Si: silicon with 2 O and 1 Si added, structure cc02be was studied in r²SCAN, where its total energy change from the initial state equals -0.79 eV.
HfO2: polar orthorhombic HfO2 with 1 N, 1 Y and 1 H added, and 1 Hf and 1 O removed, in charge state −1, structure 8a64a1 was studied in PBEsol, where its total energy change from the initial state equals -0.73 eV.
GaAs: GaAs with 1 Te added and 3 As removed, in charge state −1, structure 3aa293 was studied in r²SCAN, where its total energy change from the initial state equals -0.60 eV.